Simulation summary

We ran HSE06+D3 on C₆H₁₈Si₂Te (space group C2/c, monoclinic) and found that its volume per atom is 10.9 Å^3/atom. We ran GGA-PBEsol on NaLaTi₂O₆ (space group P4/mmm, tetragonal) (uniaxial strain ∥ [110]: -1.6%) and found that its volume per atom is 11.4 Å^3/atom. We ran GGA-PBEsol on moganite (SiO₂) (space group C2/c, monoclinic) (ε = +3% along [100], all other strain components zero) and found that its ΔE vs. the undeformed cell is 1.787 meV/atom and its uniaxial stress σ (positive in tension) is 2.043 GPa. We ran r2SCAN meta-GGA on Y₃RhAgPdGa₃ (space group P-6, hexagonal) (uniaxial strain ∥ [11-20]: +0.75%) and found that its volume per atom is 19.9 Å^3/atom. When Mg₄Co (space group Ibam, orthorhombic) is calculated with HSE06 hybrid DFT, the electronic density of states near the Fermi level (within about 0.2 eV) is 0.340 states/eV per atom, the spin polarization P close to the Fermi level is -14.66 % and the maximum atom-resolved spin moment is 1.653 μ_B. When SrScAg₂Ga₂ (space group P-3m1, trigonal) (uniaxial strain ∥ [0001]: +2.25%) is calculated with GGA-PBEsol, the electronic density of states near the Fermi level (within about 0.2 eV) is 0.535 states/eV per atom, the ΔE vs. the undeformed cell is 2.847 meV/atom and the uniaxial stress σ (positive in tension) is 1.857 GPa. We ran HSE06 hybrid DFT on TiNb3Ga4 (space group Pmm2) and found that its electronic density of states near the Fermi level (within about 0.2 eV) is 0.314 states/eV per atom. When Co₄Pd₃ (space group R-3m, rhombohedral) is calculated with GGA-PBEsol, the D_calc is 10.60 g/cm³, the avg. NN distance rNN is 2.490 Å, the unit cell dimension a is 2.618 Å, the c lattice constant is 43.95 Å and the average of the 12 shortest interatomic distances from the Pd site is 2.650 Å. When TiCu₂Ga₅ (space group I4/mmm, tetragonal) (+1% equibiaxial strain in (001)) is calculated with r2SCAN meta-GGA, the electronic density of states near the Fermi level (within about 0.2 eV) is 0.280 states/eV per atom, the ΔE vs. the undeformed cell is 1.379 meV/atom and the average in-plane normal stress (+ tensile, − compressive) is 1.330 GPa. We ran r2SCAN meta-GGA on CdSc₄P₄Se (space group R3m, rhombohedral) and found that its volume per atom is 26.5 Å^3/atom. When Ge₅Si₂ (space group R3m, rhombohedral) (under 4.5 GPa) is calculated with SevenNet-l3i5 (machine-learned potential), the volume per atom is 21.5 Å^3/atom. We ran r2SCANh on AsCl5 (space group C2/m) (at 2 GPa) and found that its theoretical electronic band gap is 2.26 eV.